DFT results

| crystal | space group | system | measured | functional | remark | result |
|---|---|---|---|---|---|---|
| AlHg2CuTe4 | Pmn2_1 | - | - | r²SCAN+rVV10 | - | splitting between the lowest and next conduction bands at the conduction band minimum 0.46 eV; minimum splitting between the top two valence bands near the VBM 0.00 eV; hole effective mass in the lightest direction 0.56 mₑ; effective hole mass m_h* along the direction of largest mass 1.06 mₑ; splitting between the spin-up and spin-down valence band maxima 0.00 eV; separation ΔE between the top valence band and the next lower band at the hole band edge 0.03 eV |
| AlIn2As3 | I-4m2 | (001) face | - | DFT-r2SCAN | - | surface energy 0.8 J m-2 |
| InBe2Zr2 | P4/mbm | (001) face | - | RPA, on RPBE's structures | - | adsorption energy of CO in the random phase approximation -3.24 eV |
| Tb6C3Se2 | C2/m | - | - | DFT-r2SCAN | - | shear modulus 57 GPa; modulus of elasticity 140 GPa |
| ZnCa5O6 | C2/m | - | - | DFT-HSE06 | - | calculated band gap 5.2 eV |
| Os4ThB4 | P4_2/n | temperature: 300 | - | a constant relaxation time in r²SCAN with spin-orbit coupling | - | undoped Seebeck coefficient at 300 K 37 μV/K |
| La7TeBr12 | R-3 | - | - | r²SCAN+rVV10 | - | crystallographic density D_x 4.89 g/cc; energy relative to competing phases 66 meV/atom; E_coh per atom 4.48 eV/atom; N(E_F) 0.12 per eV per atom |
| scheelite-type ReAgO4 | - | - | density 7.05 g/cm³ (298 K) | DFT-r2SCAN | - | crystallographic density D_x 7.12 g/cc; energy relative to competing phases -147 meV/atom; E_coh per atom 4.99 eV/atom |
| Pd3IrLa2Ge4 | P-4m2 | (001) face | - | DFT-r2SCAN | - | surface energy 1.2 J m-2 |
| TaNb2W2 | Cmcm | (010) surface | - | the study of a molecule's splitting in DFT (r²SCAN, on a path from the gas that only a learned potential relaxed) | on the Nb side of (010) | r2SCAN activation energy for H2 dissociation from the gas phase 0 eV |
| HgCu2SiTe2Se2 | C2 | (001) face | - | DFT-r2SCAN | - | surface energy 0.3 J m-2 |
| CuSi15B8P8 | C2 | (021) face | - | DFT-r2SCAN | - | surface energy 1.5 J m-2 |
| TiSc4N5 | I4/mmm | (001) face | - | DFT-r2SCAN | - | ΔE_ads of undissociated H2 at the r²SCAN level -0.08 eV |
| Pd14MgSb | P4/mmm | - | - | DFT-r2SCAN | - | net magnetization 0.0 μ_B/atom |
| Y2In | P63/mmc | (10-12) surface | - | DFT-r2SCAN | - | surface energy 1.1 J m-2 |
| Mo2O13P3 | P2_1/c | - | - | r²SCAN+U | - | crystallographic density D_x 2.90 g/cc; energy relative to competing phases 1 meV/atom |